Simulation summary

Compound, Symmetry, System, Theory, Remark, Result
pristine Co(0001), -, "reaction HfCl4 → HfCl3* + Cl* at a full inhibitor layer of ethanol (bound by EtOH → C2H5O* + ½ H2; 5.4 per nm²), less one molecule per cell,, 1.47 nm² cell", r2SCAN+rVV10, "the inhibitors move aside, over an unknown barrier; the reference layer relaxed to a lower form", Bader charge of the reacting Hf atom at the transition state 2.30 e; Bader charge of the reacting Cl atom at the transition state -0.58 e
bare W(110) surface, -, "C atom (in C5MoO5; bonded to O and Mo, and to 3 W of the surface; C-O 1.39 Å, C-Mo 2.22 Å, C-surface W 2.12 to 2.23 Å) of the adsorbed product of the step Mo(CO)6 → Mo(CO)5* + CO*, coverage 0.88 per nm²", r2SCAN ΔSCF on r2SCAN+rVV10 geometries, not checked against measurements; the product may have lower forms, "core-level C 1s binding-energy shift (relative to C bonded to O and Mo in gaseous hexacarbonylmolybdenum, after adding the adsorbate-free surface's work function) -4.31 eV; initial-state part of the C 1s shift (relative to C bonded to O and Mo in gaseous hexacarbonylmolybdenum, after adding the adsorbate-free surface's work function) -0.81 eV; final-state (screening) part of the C 1s shift (relative to C bonded to O and Mo in gaseous hexacarbonylmolybdenum, after adding the adsorbate-free surface's work function) -3.50 eV"
gaseous GaH2(PH3), -, name: dihydrido(phosphine)gallium, ωB97X-D3(BJ), -, zero-point energy 1.074 eV; lowest harmonic wavenumber 159 cm-1; highest harmonic wavenumber 2526 cm-1
Si(001) 2x1 (rest of the surface covered with H), -, "reaction InCl3(g) → InCl2* + Cl* (dissociative adsorption) at the two atoms of one dimer (bare Si and bare Si), 2.36 nm² cell", RPBE//r2SCAN+rVV10, not checked against measurements, reaction energy (from the separated reactants to the product) -2.21 eV
wurtzite AlN with 18.8% Ca on the cation sublattice compensated by V_N on 6.25% of N sites, -, "stress-free, one quasi-random Al39Ca9N45 cell", r2SCAN+rVV10, -, mean Born effective charge of Al (perpendicular to c) 2.51 e; mean Born effective charge of Al (along c) 2.59 e; mean Born effective charge of Ca (perpendicular to c) 2.24 e; mean Born effective charge of Ca (along c) 2.43 e; mean Born effective charge of N (perpendicular to c) -2.62 e; mean Born effective charge of N (along c) -2.73 e
first transition state in the aqueous oxidation of the Si-Si bond of Si(SiH3)2(OH)-SiH3 (a cluster model of silicon) by H2O2, -, "6 further explicit waters, etchant at 1 mol/L, multistep oxidation; at this point: Si-O forms and 2 H transfers", B3LYP-D4/C-PCM, -, Si-Si distance (bond to the leaving group) 2.352 Å; magnitude of the imaginary frequency 506 cm-1; Si-O distance (forming bond) 2.646 Å; angle between the forming bond and the bond to the leaving group 79 degrees
one Na adatom on free-standing monolayer 1T-PtSe₂ with one Pt vacancy, -, "where it lands from above, in a periodic sheet of 47 atoms", HSE06+rVV10 on r2SCAN+rVV10 geometries, -, highest filled level relative to the vacuum (on the atom's side) -4.88 eV; lowest empty level relative to the vacuum (on the atom's side) -4.26 eV
WCl₆ adsorbate on a bare α-Al₂O₃(0001) slab, -, "coverage 0.73 per nm², intact", r2SCAN+rVV10, "not checked against measurements; at best metastable, as a reacted form is lower in r2SCAN+rVV10", adsorption energy (negative if bound) -1.03 eV
electron-induced heterolysis GaCl(NH₂)₂ → GaCl(NH₂)⁺ + NH₂⁻ in the gas phase, -, -, PBE0-D3(BJ)//ωB97X-D3(BJ), not checked against measurements, thermochemical threshold energy at 0 K 10.56 eV
GaN, -, "In at the Ga position, neutral, 1e20 defects/cm³", PBEsol (partly with r2SCAN force constants) + T-matrix and Boltzmann transport, the same calculation in r2SCAN missed its lab check, mean phonon-defect scattering rate (1 THz) 0.040 ns⁻¹; mean phonon-defect scattering rate (1.5 THz) 0.26 ns⁻¹; mean phonon-defect scattering rate (2 THz) 1.2 ns⁻¹; mean phonon-defect scattering rate (3 THz) 27 ns⁻¹; mean phonon-defect scattering rate (4 THz) 71 ns⁻¹; mean phonon-defect scattering rate (6 THz) 24 ns⁻¹
fcc Rh(111) under a thin melt-quenched SiC layer, -, "layer of 44 atoms per nm², mean of 2 samples, 100 Å² surface cell", DFT (r2SCAN), a learned potential made the layer, mean Rh-Si bond length between added atoms and the substrate 2.40 Å
Si-substituted tetragonal HfO₂ (P42/nmc) with a dopant cation fraction of 12.5% and dopant clustering on neighboring sites, -, "stress-free, Hf28Si4O64 cell", DFT (LDA), "the same calculation in r2SCAN+rVV10 missed its lab check; the monoclinic phase is strongly distorted; the tetragonal cell is distorted, and is tetragonal only on average", energy relative to the monoclinic phase -1.8 meV per formula unit
cubic Y2O3, Ia-3, "Hf on Y's site, in its lowest form at each charge", DFT (r2SCAN), not checked against measurements, relaxation volume (charge 0) -5.3 Å³
layered hexagonal polymorph of GaN (kept unbuckled) containing 8.33% beryllium in its cation sublattice and 8.33% oxygen in its anion sublattice, -, "stress-free, one quasi-random Ga44Be4N44O4 cell", DFT (r2SCAN), not checked against measurements, lattice constant a 3.255 Å; lattice constant c 4.799 Å
Al(C₂H₅)₃* + CuI* -> Al(C₂H₅)₃I* + Cu* on Al-terminated θ-CuAl₂ (001), -, -, rev-vdW-DF2, the surface itself rearranges; further bonds break past the saddle, Cu-I distance in the transition state (breaking bond) 3.01 Å; Al-I distance in the transition state (forming bond) 3.38 Å; magnitude of the transition state's imaginary frequency (rigid slab) 76 cm-1; net Bader charge on the adsorbate in the transition state -2.15 e; zero-point correction to the forward barrier 0.05 eV
*CHOH → *COH + *H over Mo(111), -, -, rev-vdW-DF2, not checked against measurements, reaction energy (each species adsorbed separately) -0.52 eV
ZrIrSi, Pnma, "r2SCAN structure, axes b < a < c", HSE06 + Boltzmann transport with a constant mean free path, the same calculation in r2SCAN missed its lab check; the mean Hall coefficient's sign depends on the scattering that is assumed, apparent carrier density from the size of the mean Hall coefficient at 295 K 24.3 ×10²² cm⁻³; Hall mobility at 295 K per nm of mean free path 0.135 cm²/(V s)
CdTe, F-43m, "Fe on Cd's site at the coherent twin boundary on (111), a rotation twin, charge +1", PBEsol on r2SCAN geometries, not checked against measurements, "segregation energy (on the site nearest the fault plane, negative if bound, from the side of the polar fault on which the guest's energy is lower) 0.000 eV"
glassy InGaZnO₄, -, "O atom (bonded to 2 Ga and 2 Zn; 2.81 Å from the defect) at an O vacancy holding one H (charge -1; as H on metal; the missing O was bonded to 2 Ga and 1 Zn; nearest metals Ga at 1.9 Å, Zn at 2.1 Å, Ga at 2.7 Å, Ga at 3.1 Å and Zn at 3.4 Å)", HSE06 on r2SCAN geometries, "such values missed their lab check; a learned potential made the glass; it may ionize in a larger cell; metals trap two of the electrons, and in HSE06 such forms are almost never as stable as charge +1", quadrupole coupling C_Q of ¹⁷O 3.13 MHz
amorphous SiO₂ surface with an OH density of 4.1 nm⁻², -, "(1-ethyl-1,4-cyclohexadiene)(ethylbenzene)ruthenium adsorbed on a full inhibitor layer of bis(dimethylamino)dimethylsilane (bound by SiMe2(NMe2)2 + H* → SiC4H12N* + C2H7N; 2.1 per nm²), less one molecule per cell,, 1.45 nm² cell, gas at 10 Pa", transition-state theory on optB88-vdW//r2SCAN+rVV10, not checked against measurements; one patch of a glass that a learned potential made; the reference layer relaxed to a lower form; the slab has a lower form; with estimated vibrations, "log10 of the equilibrium fractional coverage by the intact molecule, ignoring reactions (250 °C) -2.4"
B_i at the CoSi₂(111)/3C-SiC(111) CSL interface (both surfaces Si-terminated), -, "one solute atom per 1.10 nm², matched at 9:13 surface cells, rotated by 13.9°, SiC strained by 1.5% and 1.5%", RPBE, "not checked against measurements; an idealized interface, with no sites tried inside the SiC", segregation energy from an interstitial site in bulk CoSi2 (negative if bound) (most stable site) -2.71 eV
reaction SiHF₂Br(g) → SiF₂Br(g) + H(g), -, -, r2SCAN-D4//ωB97X-D3(BJ), not checked against measurements, bond dissociation energy at 0 K 3.85 eV
a free-standing (111) film of 2 cation layers cut from polar orthorhombic (Pca21) HfO2, -, "polar axis c, in-plane lattice relaxed, with areas as cut, bare, faces named by its polarization as cut", r2SCAN+rVV10, "not checked against measurements; the film left that phase as it relaxed, and what it became depends on the search", "excess energy per surface area (mean of both faces, relative to the crystal) 1.167 J/m²; energy relative to the bulk monoclinic (P21/c) phase 862.9 meV per cation; vacuum level at the polarization's positive face minus that at its negative face 0.00 eV"
regular O atom near the a-Al₂O₃/a-InGaZn₄O₇ interface, -, "6.7 Å into the amorphous InGaZn4O7 from interface 2, total charge +1, reaction: O-H → H on another O, sought towards the channel's middle", HSE06 + transition-state theory with a kT/h prefactor, one path at one site in one model; not checked against measurements, log10 of the zero-point-corrected forward rate per second (at 125 °C) 4.4; log10 of the zero-point-corrected forward rate per second (at 400 °C) 8.1
interstitial O₂ molecule in a-InGaZnO of composition In:Ga:Zn = 5:1:6, -, "at a site beside a void where it rests at charge 0 as a triplet O2 molecule, with O bonded to no metal, and O bonded to no metal, Fermi level at the conduction band minimum, against O2 gas", DFT (r2SCAN), "a learned potential made the glass; not checked against measurements, and a related check on crystals missed; without dispersion; one site in one model", formation energy (charge 0) 0.31 eV; formation energy (charge -1) -0.09 eV
one silver atom incorporated on the cobalt sublattice of CoAl at 0.2 Å below the Al/Co-terminated (110) face, -, -, BEEF-vdW on rescaled rev-vdW-DF2 geometries, the same calculation in rev-vdW-DF2 missed its lab check on pure metals, "substitution energy (Ag taken from solid Ag, Co returned to ferromagnetic solid Co) 0.18 eV; segregation energy (from the like site 4.1 Å deep, negative if this site is favored) -1.98 eV"
homogeneous gas reaction in which SiH₃N(CH₃)₂ and AlCl₃ swap ligands to yield SiH₂ClN(CH₃)₂ and AlHCl₂, -, -, CCSD(T)//ωB97X-D3(BJ), not checked against measurements, reaction enthalpy at 298 K 33.9 kJ/mol
gas-phase reaction SiMe3(NSi2H6) → SiMe3 + NSi2H6, -, NSi2H6: disilylamido, ωB97M-V//PBE0-D3(BJ), not checked against measurements, bond dissociation enthalpy at 298 K 492.7 kJ/mol; Gibbs energy of reaction at 298 K and 1 bar 433 kJ/mol; Gibbs energy of reaction at 500 K and 1 bar 394 kJ/mol; Gibbs energy of reaction at 700 K and 1 bar 355 kJ/mol
4H-SiC, -, "defect pair of B at the C position and an O interstitial, 4H polytype, charge 0, spin 1/2, on the hexagonal site of C, about Cs symmetry, nucleus: C with 4 Si at 1.88 to 1.91 Å, 2.92 Å from the atom with the most spin", hybrid DFT (HSE06), this charge is never the stable one, isotropic ¹³C hyperfine coupling a 89.4 MHz; axial ¹³C hyperfine coupling b (A∥ = a + 2b) 9.85 MHz; net spin on the atom (in its Voronoi cell) 0.110 electrons; net s spin on the atom (in its PAW sphere) 0.014 electrons; net p spin on the atom (in its PAW sphere) 0.054 electrons
Si₃₀C₁₀O₅₅H₃₀ model of organosilicate glass (SiCOH) with a methyl-to-silicon ratio of 1:3, -, "one CH4 molecule, at one cell's bottleneck, centred 1.16 Å from the nearest atom of the undisturbed glass, closest contact H to H 2.15 Å", rev-vdW-DF2 on r2SCAN+rVV10 geometries, not checked against measurements; the glass is a bond-switching model, "barrier to permeation (highest point of the easiest path through the glass, relative to the free gas) 0.64 eV; barrier to diffusion (highest point of the easiest path through the glass, relative to the lowest site) 0.95 eV"
"silicon dangling bond backed by one germanium, one oxygen and one silicon atom near the interface of HfO₂/SiO₂ on Si₀.₇₅Ge₀.₂₅(001) strained to the silicon lattice", -, "0.6 Å into the Si0.75Ge0.25 from interface 1, the upper (001) face of Si0.75Ge0.25 against SiO2, total charge 0, reaction: Si• + HCl → Si-Cl + H", r2SCAN+rVV10, "one path at one site in one model; the released atom ends up bonded, not free; an end point may not be fully relaxed; the products have a lower arrangement; not checked against measurements", energy of the final state relative to the neutral dangling bond alone and HCl in the gas -0.43 eV
reaction ZrF₄(NH₃)(g) → ZrF₃(NH₃)(g) + F(g), -, -, ωB97M-V//ωB97X-D3(BJ), not checked against measurements, bond dissociation energy at 0 K 6.78 eV